First-principles data

HSE06 hybrid DFT gives W₄Mo₃ [R3m, rhombohedral] (remark: doubtful: it includes the strain energy of another functional's geometry) a formation energy from the elements of 0.00 eV/atom. r2SCAN-L predicts that BaIrGe [P2₁3, cubic] (remark: doubtful: it includes the strain energy of another functional's geometry) has a formation energy from the elements of -0.66 eV/atom. SevenNet-0 (machine-learned potential) predicts that MgZn2SSe2 [I-4m2] has a formation energy from the elements of -0.91 eV/atom. r2SCAN meta-GGA gives CsMoO₃ [P2₁/m, monoclinic] a formation energy from the elements of -2.20 eV/atom. r2SCAN meta-GGA predicts that In4GaP4As [I-4m2] (remark: doubtful: it includes the strain energy of another functional's geometry) has a formation energy from the elements of -0.38 eV/atom. DFT (PBEsol) predicts that Sc10BC [C2/m] has a formation energy from the elements of -0.08 eV/atom. DFT (PBEsol) predicts that Sr4Li4CuAg3O8 [Pm] has a formation energy from the elements of -1.65 eV/atom. PET-OMat-S (machine-learned potential) gives RhPd4 [R-3m] a formation energy from the elements of 0.03 eV/atom. r2SCAN-L gives Pb₅SnSe₄S₂ [P2/m, monoclinic] (remark: doubtful: it includes the strain energy of another functional's geometry) a formation energy from the elements of -0.63 eV/atom. WC gives MgPd₄Zn₃ [P4/mmm, tetragonal] (remark: doubtful: it includes the strain energy of another functional's geometry) a formation energy from the elements of -0.62 eV/atom. MACE-MPA-0 (machine-learned potential) gives WIrRh [P21/m] a formation energy from the elements of -0.27 eV/atom. DFT (PBEsol) predicts that Ti₄CuAl₃ [R3m, rhombohedral] has a formation energy from the elements of -0.12 eV/atom. r2SCAN+rVV10 gives PbCdBr₂I₂ [C2/m, monoclinic] (remark: doubtful: it includes the strain energy of another functional's geometry) a formation energy from the elements of -1.10 eV/atom. MS-PBEl gives ScZr₃In₃ [P6₃/m, hexagonal] (remark: doubtful: it includes the strain energy of another functional's geometry) a formation energy from the elements of -0.32 eV/atom. vdW-DF3-opt1 gives Pb₄Sn₄S₂Te₃Se₃ [P2/m, monoclinic] a formation energy from the elements of -0.45 eV/atom. r2SCAN+rVV10 predicts that LaCrAs₂ [R3̄m, rhombohedral] has a formation energy from the elements of -1.04 eV/atom. r2SCAN meta-GGA gives Ti4NbW3Cu4 [I4mm] a formation energy from the elements of -0.11 eV/atom. TM predicts that Sc₂HfO₅ [Cmcm, orthorhombic] (remark: doubtful: it includes the strain energy of another functional's geometry) has a formation energy from the elements of -3.61 eV/atom. r2SCAN+rVV10 gives Sc5Fe [C2/m] a formation energy from the elements of 0.04 eV/atom. HSE06 hybrid DFT gives Y₃FeAg [P2₁/m, monoclinic] (remark: doubtful: it includes the strain energy of another functional's geometry) a formation energy from the elements of 0.16 eV/atom. DFT (PBEsol) gives Nb₂TiVO₈ [Imm2, orthorhombic] a formation energy from the elements of -2.72 eV/atom. rev-vdW-DF2 predicts that Mo₂VReTe₈ [Imm2, orthorhombic] has a formation energy from the elements of -0.21 eV/atom. DFT (PBEsol) gives SrZnIn2Sn [I4mm] a formation energy from the elements of -0.34 eV/atom. r2SCAN meta-GGA gives Ti₅Si [R32, rhombohedral] a formation energy from the elements of -0.32 eV/atom. LAK gives Ta2RuNiSn2 [I-42d] (remark: doubtful: it includes the strain energy of another functional's geometry) a formation energy from the elements of -0.21 eV/atom. r2SCAN meta-GGA predicts that a 2D form of MnTe₂S₆ [C2/m, monoclinic] (1L nanosheet) (remark: doubtful: it includes the strain energy of another functional's geometry) has a formation energy from the elements of -0.18 eV/atom. DFT (PBEsol) gives Cd₆S₂Se₃Te [P31m, trigonal] a formation energy from the elements of -0.56 eV/atom. HSE06 hybrid DFT predicts that ScNi6Si6 [P6/mmm] has a formation energy from the elements of -0.59 eV/atom. HSE06 hybrid DFT predicts that Y₂Zn₂Al [P4/mbm, tetragonal] (remark: doubtful: it includes the strain energy of another functional's geometry) has a formation energy from the elements of -0.43 eV/atom. PET-MAD-S 1.6 (machine-learned potential) gives Ba3SrPd2Ag6Ga8 [Fmm2] a formation energy from the elements of -0.42 eV/atom. rVV10 predicts that a 2D form of PtSSe [R3̄m, rhombohedral] (1L nanosheet) has a formation energy from the elements of -0.27 eV/atom. PET-OMat-S (machine-learned potential) predicts that Cr₅Al [P4/mmm, tetragonal] has a formation energy from the elements of -0.03 eV/atom.